Simulation summary

Task: estimate the r2SCAN result for the (110) face of MoCr (Pm-3m) (8.4 Å thin film).
Answer: mean distance to the nearest neighbour 2.522 Å, distance between the film's outermost nuclei 6.344 Å and shortest distance between two atoms 2.469 Å

Q: What does PBEsol give for the (110) surface of CrRuIrGa (F-43m) (4.2 Å film) (remark: not the ground state)?
A: The mean distance to the nearest neighbour is 2.375 Å, the distance between the film's outermost nuclei is 2.841 Å and the shortest distance between two atoms is 2.226 Å.

Task: estimate the r2SCAN result for the (0001) face of Li2ZnSi (P6_3/mmc) (12.2 Å thin film).
Answer: mean distance to the nearest neighbour 2.557 Å, distance between the film's outermost nuclei 10.80 Å and shortest distance between two atoms 2.417 Å

Q: What does r2SCAN give for the (10-11) face of Au2Sn3 (R-3c) (11.7 Å thin film)?
A: The mean distance to the nearest neighbour is 2.729 Å, the distance between the film's outermost nuclei is 9.414 Å and the shortest distance between two atoms is 2.704 Å.

Task: estimate the PBEsol result for a slab cut parallel to the (100) plane of TiNb2Ga2 (~14 Å thick, indexed on the ordered crystal's axes, outermost Ga replaced by In).
Answer: mean distance to the nearest neighbour 2.608 Å, height between the outermost atoms 12.98 Å and distance from a replaced site to the nearest atom of the rest of the film 2.751 Å

Task: estimate the HSE06+D3 result for a freestanding sheet of ZrSnS4 (C2/c) (2L).
Answer: mean distance to the nearest neighbour 2.522 Å, height between the outermost atoms 9.018 Å and mean spacing of the layers 6.102 Å

Task: estimate the r2SCAN result for the (110) surface of Ti2CrCo (P4/mmm) (4.2 Å film).
Answer: mean distance to the nearest neighbour 2.367 Å, distance between the film's outermost nuclei 2.342 Å and shortest distance between two atoms 2.365 Å

Q: What does r2SCAN give for the (110) face of TiV2 (I4/mmm) (6.4 Å thin film)?
A: The mean distance to the nearest neighbour is 2.492 Å, the distance between the film's outermost nuclei is 4.179 Å and the shortest distance between two atoms is 2.418 Å.

Q: What does PBEsol give for the (110) face of In2Se (C2/m) (7.8 Å thin film)?
A: The mean distance to the nearest neighbour is 2.701 Å, the distance between the film's outermost nuclei is 7.396 Å and the shortest distance between two atoms is 2.655 Å.

Q: What does PBEsol give for the (110) face of VCrRuGa (F-43m) (8.4 Å thin film) (remark: doubtful)?
A: The mean distance to the nearest neighbour is 2.452 Å, the distance between the film's outermost nuclei is 6.817 Å and the shortest distance between two atoms is 2.281 Å.

Q: What does r2SCAN+D3(BJ) give for a sheet of TaNbAgS4 (P3m1) (2 layers)?
A: The mean distance to the nearest neighbour is 2.445 Å, the height between the outermost atoms is 23.72 Å and the mean spacing of the layers is 13.36 Å.

Task: estimate the r2SCAN result for the (100) face of Ag2Al (C2/c) (7.1 Å thin film).
Answer: mean distance to the nearest neighbour 2.661 Å, distance between the film's outermost nuclei 5.501 Å and shortest distance between two atoms 2.649 Å

Q: What does r2SCAN give for the (110) face of NbNiAl2 (P4/mmm) (4.0 Å thin film)?
A: The mean distance to the nearest neighbour is 2.503 Å, the distance between the film's outermost nuclei is 2.052 Å and the shortest distance between two atoms is 2.429 Å.

Q: What does r2SCAN give for the (110) face of Hf2ZrNi (P4/mmm) (11.2 Å thin film)?
A: The mean distance to the nearest neighbour is 2.723 Å, the distance between the film's outermost nuclei is 8.901 Å and the shortest distance between two atoms is 2.532 Å.

Task: estimate the HSE06 result for the (100) surface of CuNb2O6 (P-1) (14.6 Å film) (remark: not the ground state).
Answer: mean distance to the nearest neighbour 1.849 Å, distance between the film's outermost nuclei 13.05 Å and shortest distance between two atoms 1.771 Å

Task: estimate the HSE06 result for the (11-20) surface of LaTlSSe (R3m) (10.7 Å film).
Answer: mean distance to the nearest neighbour 2.871 Å, distance between the film's outermost nuclei 8.668 Å and shortest distance between two atoms 2.682 Å

Q: What does PBEsol give for the (100) face of RhNiCu2 (I-4m2) (3.6 Å thin film)?
A: The mean distance to the nearest neighbour is 2.416 Å, the distance between the film's outermost nuclei is 2.195 Å and the shortest distance between two atoms is 2.366 Å.

Q: What does r2SCAN+D3(BJ) give for a freestanding sheet of ordered ZrS1.25Se0.25Te0.5 (Pm) (1L)?
A: The mean distance to the nearest neighbour is 2.619 Å, the height between the outermost atoms is 3.693 Å, the lattice constant a is 3.773 Å and the lattice constant b is 13.03 Å.

Task: estimate the HSE06+D3 result for a freestanding sheet of ScBi2SbSe6 (Cm) (1L).
Answer: mean distance to the nearest neighbour 2.743 Å, height between the outermost atoms 6.789 Å, lattice constant a 4.009 Å and lattice constant b 7.042 Å

Q: What does r2SCAN give for the (10-10) face of B8 AlP (9.3 Å thin film)?
A: The mean distance to the nearest neighbour is 2.479 Å, the distance between the film's outermost nuclei is 8.402 Å and the shortest distance between two atoms is 2.456 Å.

Task: estimate the HSE06 result for the (110) face of NaTaN2 (I-42d) (15.0 Å thin film).
Answer: mean distance to the nearest neighbour 2.040 Å, distance between the film's outermost nuclei 13.60 Å and shortest distance between two atoms 1.782 Å

Task: estimate the r2SCAN result for the (10-10) face of Mg2RhAl3 (P6_3/mmc) (9.1 Å thin film).
Answer: mean distance to the nearest neighbour 2.708 Å, distance between the film's outermost nuclei 7.723 Å and shortest distance between two atoms 2.563 Å

Task: estimate the HSE06 result for the (010) surface of CsKC2 (Pnma) (5.9 Å film).
Answer: mean distance to the nearest neighbour 2.087 Å, distance between the film's outermost nuclei 3.553 Å and shortest distance between two atoms 1.256 Å

Q: What does PBEsol give for the (110) face of RhCo4Ga5 (P4/mmm) (8.2 Å thin film)?
A: The mean distance to the nearest neighbour is 2.429 Å, the distance between the film's outermost nuclei is 6.489 Å and the shortest distance between two atoms is 2.367 Å.